DFT results

Within r²SCAN, Tl3Hf2O4F3 (space group I4/mmm) is found to have a net magnetic moment μ of 0.00 μB/atom.
Within r²SCAN, CaIrO3-type Al₂O₃ (space group Cmcm, no. 63) is found to have a net magnetic moment μ of 0.00 μB/atom.
NaFeW₂O₈ (space group P2/c, no. 13) was studied in r2SCAN+U, where its net magnetic moment μ equals 0.00 μB/atom.
Within r2SCAN+rVV10, HfSe₂S₃ (space group P2₁/m, no. 11) is found to have a net magnetic moment μ of 0.00 μB/atom.
Zr₃Co₄Sn (space group R3̄m, no. 166) was studied in r²SCAN, where its net magnetic moment μ equals 0.50 μB/atom.
CsAg₂TaS₄ (space group Ama2, no. 40) was studied in r2SCAN+rVV10, where its net magnetic moment μ equals 0.00 μB/atom.
Within GGA-PBE, Sc₃Zr (space group P6₃/mmc, no. 194) is found to have a net magnetic moment μ of 0.00 μB/atom.
Within r2SCAN0, LiHB2O4 (space group P1) is found to have a net magnetic moment μ of 0.00 μB/atom.